Calculated properties

Q: What does rev-vdW-DF2//r²SCAN+rVV10 give for the reaction O-H* + O-Si(SiCl3)Cl2* → (O)2Si(SiCl3)Cl* + HCl (later ligand exchange; following O-H* + Si2Cl6 → O-Si(SiCl3)Cl2* + HCl; the grafted Si is bonded to one OH of the surface; SiCl3 = trichlorosilyl) on hydroxylated monoclinic HfO2(-111), with 2.3 terminal OH and 2.3 bridging OH per nm² (1.31 nm² cell) (remark: not checked against measurements; a surface group had already gained or lost an atom, unlike in the equation; the starting fragment isn't quite the equation's)?
A: The energy of the separated products relative to the initial state is 0.84 eV.

Q: What does harmonic transition-state theory on optB88-vdW//rev-vdW-DF2 give for CHCHCCCHCHCC* + O* → CCHCCCHCHCC* + OH* on Rh(100) (remark: the same calculation in rev-vdW-DF2 missed its lab check on barriers)?
A: The log10 of the forward rate constant in s⁻¹ at 200 °C, per site at unit coverages is 0.2, the log10 of the forward rate constant in s⁻¹ at 300 °C, per site at unit coverages is 2.4, the log10 of the forward rate constant in s⁻¹ at 400 °C, per site at unit coverages is 4.0 and the log10 of the reverse rate constant in s⁻¹ at 300 °C, per site at unit coverages is 3.6.

Task: estimate the ωB97M-V/SMD//B3LYP-D4 with 12 explicit outer waters result for the aqueous equilibrium [Sn(NH2OH)(H2O)4]²⁺ + NH2OH ⇌ [Sn(NH2OH)2(H2O)2]²⁺ + 2 H2O (ligand, in any protonation state: hydroxylamine) (remark: this method missed its lab check; the method's mean absolute error on like measurements is 2.5 log units).
Answer: log10 of the complex formation constant at 25 °C 4.8 and standard Gibbs energy of reaction (ΔrG°) at 25 °C -27.1 kJ/mol

Q: What does r²SCAN on HSE06 geometries give for a gallium dopant on a zirconium site (Ga_Zr) in monoclinic ZrO2 (charge +1, spin 1, about C1 symmetry, nucleus: O with 2 Zr at 2.06 to 2.11 Å and 1 O at 2.32 Å, 3.04 Å from the atom with the most spin) (remark: a lower, rearranged state exists)?
A: The ¹⁷O quadrupole coupling constant is -10.9 MHz and the local spin population from Voronoi analysis is 0.637 electrons.

Task: estimate the HSE06-D3(BJ)//r²SCAN+rVV10 result for the reaction O-Sc(C5H5)2* + H2O → O-Sc(C5H5)(OH)* + CpH (co-reactant's ligand exchange; following O-H* + ScCp3 → O-Sc(C5H5)2* + CpH; the grafted Sc is bonded to one O and one OH of the surface) on α-cristobalite SiO2(101) with 4.9 single silanols per nm² (1.63 nm² cell) (remark: r2SCAN+rVV10 missed its lab check on barriers).
Answer: activation energy Ea measured from the adsorbed state 1.10 eV, TS energy relative to isolated reactants -0.01 eV and reverse energy barrier from the product state before desorption 0.45 eV

Task: estimate the PBEsol on r²SCAN geometries result for Mo interstitial in a-Ta3N5 (charge +3, Fermi level at mid-gap, mean over cells' lowest sites) (remark: not checked against measurements; a learned potential made the glass; charge or spin leaves the guest in some cells).
Answer: E_sol vs. bulk Mo -2.13 eV and solution energy relative to a free molybdenum atom -9.25 eV

Task: estimate the HISS result for P on Ge's site next to P on Ge's site in diamond-cubic Ge (Fd-3m) (net spin 1 μB at charge +1 and 0 μB at charge 0) (remark: the pair isn't bound at some charges).
Answer: mass-weighted displacement ΔQ between charge states +1 and 0 2.60 amu^½ Å and ΔR_max between charge states +1 and 0 0.14 Å

Q: What does harmonic transition-state theory on r²SCAN+rVV10//rev-vdW-DF2 give for the reaction Mo((CH3)3CN)2(N(CH3)2)2* → Mo((CH3)3CN)(N(CH3)2)2* + (CH3)3CN* on Si-terminated Mo5Si3(110) (remark: the same calculation in rev-vdW-DF2 missed its lab check on barriers)?
A: The log10 k_fwd (s⁻¹) at 200 °C is 1.3, the log10 k_fwd (s⁻¹) at 300 °C is 3.0, the log10 k_fwd (s⁻¹) at 400 °C is 4.2, the log10 of the reverse rate constant in s⁻¹ at 300 °C, per site at unit coverages is -11.2 and the common logarithm of the reaction probability per molecule striking the surface from the gas at 300 °C is 0.0.

Q: What does PW6B95-D3(BJ)//ωB97X-D3(BJ) give for the vapor-phase ligand metathesis of InCl3 with In(CH3)3 giving In(CH3)Cl2 and In(CH3)2Cl (remark: not checked against measurements)?
A: The heat of reaction ΔH at 298 K is -64.1 kJ/mol.

Q: What does B2GP-PLYP-D3(BJ)//ωB97X-D3(BJ) give for the dissociation of BCl2(NiPr2) into BCl(NiPr2) and Cl in the gas phase (remark: not checked against measurements)?
A: The bond dissociation energy at 0 K is 4.98 eV.

Q: What does harmonic transition-state theory on rev-vdW-DF2 give for cleavage of hydrogen from surface-bound CH3CH(CH3)NCH2, with CH3CH(CH3)NCH and H both staying adsorbed, on NiAl(100) terminated by aluminum (remark: this method missed its lab check on barriers)?
A: The log10 k_fwd (s⁻¹) at 200 °C is 7.7, the log10 k_fwd (s⁻¹) at 300 °C is 8.6, the log10 k_fwd (s⁻¹) at 400 °C is 9.4, the log10 of the reverse rate constant in s⁻¹ at 300 °C, per site at unit coverages is 4.6 and the common logarithm of the reaction probability per molecule striking the surface from the gas at 300 °C is 0.0.

Task: estimate the DFT-PBEsol result for interstitial vanadium diffusion in tetragonal GeO2 (path: the lowest for long-range travel along one line, charge +3) (remark: not checked against measurements).
Answer: migration barrier 0.79 eV and pressure derivative of the migration barrier, dE_m/dP 1.3 Å3

Task: estimate the DFT-r2SCAN result for Be on Ga's site next to a vacancy of N in wurtzite GaN (P63mc) (charge +2, Cs symmetry, local vibrational mode: the 4th highest of 5, in a phonon gap) (remark: its lab check passed, but had no case like this).
Answer: harmonic frequency ω 457 cm⁻¹

Task: estimate the DFT-r2SCAN result for an extra Cl atom in amorphous Ta50C25N25 (mean over cells, most stable site half filled in equilibrium with ideal Cl2 gas) (remark: not checked against measurements; a site's energy may be too low, if the glass itself settled; a most stable site has a host atom moved to another place, and a lower one may have been missed; the glass itself settled at a site, which makes this unsure; a learned potential made the glass).
Answer: log10 of the gas pressure in bar at 25 °C -12.5, log10 of the gas pressure in bar at 100 °C -8.1 and log10 of the gas pressure in bar at 400 °C -0.4

Q: What does ωB97M-V/C-PCM//B3LYP-D4 give for the aqueous oxidation of the Si-P bond of SiH2(OH)-PH2 (a cluster model of phosphorus-doped silicon) by H2O2 with HF (3 further explicit waters, etchant at 1 mol/L, its parts already together, a second alternative to the lowest path found, multistep oxidation) (remark: this method missed its lab check)?
A: The Gibbs free energy barrier at 25 °C (largest rise from the reactants or any preceding minimum) is 105.6 kJ/mol.

Q: What does DFT (LDA) give for ZrO2 in the polar orthorhombic phase (space group Pca2_1, No. 29) with uncompensated V_O on 1.56% of O sites ((001) film at +2% biaxial strain, Zr32O63 cell, uniform polarization reversal with oxygen crossing the cation planes, through Pbcm) (remark: the same calculation in r2SCAN+rVV10 missed its lab check; real films switch at far lower fields)?
A: The Ec,int from the path's maximum slope, forward direction is 12.0 MV/cm and the Ec (intrinsic, max. path slope, backward) is 12.0 MV/cm.

Task: estimate the PBEsol on rescaled r²SCAN geometries result for a chlorine interstitial defect (Cl_i) in cubic W (Pm-3n, #223) (under 1 bar each of HCl and H2, if no compound forms) (remark: not checked against measurements).
Answer: log₁₀ ceq (dissolved Cl atoms per host atom, T = 100 °C) -95.4, log₁₀ ceq (dissolved Cl atoms per host atom, T = 400 °C) -55.4 and log₁₀ ceq (dissolved Cl atoms per host atom, T = 800 °C) -36.8

Task: estimate the PBEsol ΔSCF on r²SCAN geometries result for the hafnium-oxygen pair (Hf_La–O_i) in A-La2O3 (charge +1, on the O site with 6 La at 2.73 Å, atom: Hf with 6 O at 2.06 to 2.24 Å, part of the defect) (remark: such values missed their lab check, which had only other elements; the frozen core may make Hf's shifts 10 to 20% too large).
Answer: ΔEB(Hf 4f) relative to Hf_La (q = +1) 0.08 eV

Task: estimate the PBEsol on HSE06 geometries result for the aluminum-magnesium pair (Al_In–Mg_In) in c-In2O3 (charge 0, spin 1/2, on the In site with 6 O at a mean 2.18 Å and the In site with 6 O at a mean 2.19 Å, about C1 symmetry, nucleus: O with 1 Al at 1.97 Å and 2 In at 2.26 to 2.35 Å, with the most spin) (remark: a lower, rearranged state exists).
Answer: a_iso(¹⁷O) -22.6 MHz, anisotropic ¹⁷O hyperfine coupling constant b (A∥ = a + 2b) -80.2 MHz, ¹⁷O quadrupole coupling constant -7.35 MHz and local spin population from Voronoi analysis 0.542 electrons

Q: What does HSE06 on r²SCAN geometries give for an O atom (bonded to 2 In and 1 Ga; 2.02 Å from the defect) at two interstitial H from a split H2 (charge 0; as one H on metal and a hydroxyl; the metals nearest to either H are In at 1.7 Å, Zn at 2.5 Å, Ga at 2.6 Å, In at 2.6 Å and Ga at 3.0 Å) in amorphous mixed oxide of indium, gallium and zinc in the atomic proportions 2:1:1 (remark: such values missed their lab check; a learned potential made the glass; the structure isn't a minimum in HSE06)?
A: The ¹⁷O quadrupole coupling constant (C_Q) is 2.77 MHz.

Q: What does DFT-PBEsol give for terbium-doped ZrO2 in the polar Pca2_1 phase, Tb on 6.25% of cation sites with compensating V_O on 1.56% of O sites (stress-free, one quasi-random Zr30Tb2O63 cell, lowest unconstrained path found for polarization reversal in 32 formula units) (remark: not checked against measurements)?
A: The ferroelectric switching barrier is 17.0 meV per formula unit.

Q: What does HSE06 on r²SCAN geometries give for an O atom (bonded to 2 In and 2 Zn at 1.98 to 2.22 Å) in amorphous indium zinc oxide with an atomic In:Zn ratio of 1:3 (defect-free, quenched sample 5) (remark: such values missed their lab check; a learned potential made the glass)?
A: The ¹⁷O quadrupole coupling constant (C_Q) is -1.76 MHz.

Q: What does HSE06 on r²SCAN geometries give for a Ga atom (bonded to 4 O at 1.79 to 1.91 Å) in amorphous indium gallium oxide with an atomic In:Ga ratio of 1:1 (defect-free, quenched sample 7) (remark: such values missed their lab check; a learned potential made the glass)?
A: The ⁷¹Ga quadrupolar coupling constant C_Q is 21.6 MHz.

Q: What does r²SCAN+rVV10 give for WSe2 (P63/mmc) (2H polytype, in shear on (10-10) along [-12-10], other stresses relaxed)?
A: The gap between the layers (at 0% shear strain) is 3.254 Å, the gap between the layers (at 1.4% shear strain) is 3.254 Å, the gap between the layers (at 3.5% shear strain) is 3.254 Å, the gap between the layers (at 7% shear strain) is 3.250 Å, the gap between the layers (at 10.5% shear strain) is 3.243 Å and the gap between the layers (at 14% shear strain) is 3.237 Å.